Computed values

Q: What does PBE give for NiCoGeSi [Pm, #6]?
A: The near-Fermi-level density of states (DOS, window half-width ≈ 0.2 eV) is 0.361 states/eV per atom.